1. a-HfO2 (6.7 OH/nm²), reaction O-H* + ZnEt2 → O-ZnEt* + C2H6 (ZnEt2 = diethylzinc) at a full inhibitor layer of (dimethylamino)trimethylsilane (bound by SiMe3(NMe2) + H* → SiC3H9* + C2H7N; 2.5 per nm²), cell footprint 1.19 nm²: rev-vdW-DF2//r²SCAN+rVV10 (remark: not checked against measurements; one patch of a glass that a learned potential made) transition-state energy (relative to the separated reactants) 0.26 eV, activation barrier (from the adsorbed state) 0.72 eV, shift of the transition-state energy by the inhibitor (inhibited less uninhibited surface, each at its best site) 0.44 eV, reaction energy (from the separated reactants to the adsorbed products) -1.57 eV, reaction energy (from the separated reactants to the separated products) -1.38 eV